Calculated properties

compound & space group & system & theory & result \\
\hline
PtSn$_4$ & Ccce & -1.2% biaxial strain parallel to (001) & PBE & density of states within about 0.2 eV of the Fermi level 0.330 states/eV per atom \\
fcc Ti & - & - & WC & density of states within about 0.2 eV of the Fermi level 1.651 states/eV per atom; mean Fermi velocity 3.562 10⁵ m/s; energy relative to the hcp structure 55.98 meV/atom \\